PBE0-D3(BJ)//ωB97X-D3(BJ) predicts that the gas-phase reaction RuCp2 + Si(OH)4 → Ru(OSi(OH)3)Cp + CpH (second reactant: a molecular model of a silanol, in a model with no Si-H; surface modeled: silica) (remark: not checked against measurements; the new group bends back onto the metal, which a surface may not allow) has a ΔrH(298 K) of 235.7 kJ mol⁻¹. r2SCAN+rVV10//PBE0-D3(BJ) predicts that the gas-phase reaction Ir(acac)3 → Ir(acac)2 + acac (acac: acetylacetonate) (remark: not checked against measurements) has a ΔrH(298 K) of 315.6 kJ mol⁻¹. PBE0-D3(BJ)//ωB97X-D3(BJ) predicts that the gas-phase reaction Si(CH3)2(N(CH3)2)2 + HOSiH2OSiH2OH → Si(CH3)2(N(CH3)2)(OSiH2OSiH2OH) + HN(CH3)2 (second reactant: a molecular model of a pair of neighbouring silanols; surface modeled: silica) (remark: not checked against measurements) has a ΔrH(298 K) of -94.6 kJ mol⁻¹. CCSD(T)//PBE0-D3(BJ) predicts that the gas-phase reaction SiH3(NsBu2) + H2O → SiH3(OH) + HNsBu2 (remark: not checked against measurements) has a ΔH_rxn at 298 K of -42.9 kJ mol⁻¹. ωB97M(2)//PBE0-D3(BJ) gives the gas-phase reaction Ru(Me-amd)3 + H2O → Ru(OH)(Me-amd)2 + HMe-amd (Me-amd: N,N'-dimethylacetamidinato) (remark: not checked against measurements) a ΔH_rxn at 298 K of 110.3 kJ mol⁻¹. r2SCAN-D4//PBE0-D3(BJ) gives the gas-phase reaction Cd(NMe2)2 → CdH(NMe2) + MeN=CH2 (remark: not checked against measurements) a ΔH_rxn at 298 K of 63.6 kJ mol⁻¹. PBE0-D3(BJ) predicts that the gas-phase reaction ZnCl(NEt2) → ZnCl(NHEt) + C2H4 (remark: not checked against measurements) has a ΔH_rxn at 298 K of 97.2 kJ mol⁻¹ and a reaction entropy ΔSr (298 K, 1 bar) of 173 J/(mol K). PW6B95-D3(BJ)//ωB97X-D3(BJ) predicts that the gas-phase reaction SiCl3(CH2CH2CH3) + Si(NH2)3 → SiCl2(CH2CH2CH3) + SiCl(NH2)3 (second reactant: a molecular model of a K centre, which is a threefold Si with an unpaired electron; surface modeled: silicon nitride) (remark: not checked against measurements) has a ΔrH(298 K) of -32.0 kJ mol⁻¹. PBE0-D3(BJ) predicts that the gas-phase reaction Ge(NEt2)4 + NH3 → Ge(NH2)(NEt2)3 + HNEt2 (remark: not checked against measurements) has a ΔH_rxn at 298 K of -3.2 kJ mol⁻¹ and a reaction entropy ΔSr (298 K, 1 bar) of 49 J/(mol K). rev-vdW-DF2//PBE0-D3(BJ) predicts that the gas-phase reaction cyclo[C(CH2CH3)CH2CH2CHCHCH] → cyclo[C(CH2CH3)CH2CHCHCHCH] + H (remark: not checked against measurements) has a ΔrH(298 K) of 302.3 kJ mol⁻¹. r2SCAN-D4//ωB97X-D3(BJ) predicts that the gas-phase reaction Al(CH3CH(CH3)O)(CH3)2 + Si(OH)2(OSiH3)2 → Al(OSi(OH)(OSiH3)2)(CH3CH(CH3)O)(CH3) + CH4 (second reactant: a molecular model of a geminal silanol; surface modeled: silica) (remark: not checked against measurements; the new group bends back onto the metal, which a surface may not allow) has a ΔrH(298 K) of -182.8 kJ mol⁻¹. CCSD(T)//PBE0-D3(BJ) gives the gas-phase reaction Al(N(CH3)2)2(dmap) → AlH(N(CH3)2)(dmap) + CH3NCH2 (dmap: 1-dimethylamino-2-propoxide) (remark: not checked against measurements) a ΔrH(298 K) of 159.6 kJ mol⁻¹. PBE0-D3(BJ) gives the gas-phase reaction MoBr4 + NH3 → MoBr3(NH2) + HBr (remark: not checked against measurements) a ΔH_rxn at 298 K of 58.0 kJ mol⁻¹ and a reaction entropy ΔSr (298 K, 1 bar) of 22 J/(mol K). r2SCAN-D4//PBE0-D3(BJ) gives the gas-phase reaction WO2I2 + H2 → WO2HI + HI (remark: not checked against measurements) a ΔH_rxn at 298 K of 128.2 kJ mol⁻¹. r2SCAN-D4//PBE0-D3(BJ) gives the gas-phase reaction SnCl3(NHiPr) → SnHCl3 + HN=CMe2 (remark: not checked against measurements) a ΔH_rxn at 298 K of 88.8 kJ mol⁻¹. PW6B95-D3(BJ)//ωB97X-D3(BJ) gives the bimolecular gas-phase abstraction step SiH3 + VCl4 → SiH3Cl + VCl3 (remark: the same calculation in ωB97M-V missed its lab check on transition metals' reaction enthalpies) a ΔrH(298 K) of -170.0 kJ mol⁻¹.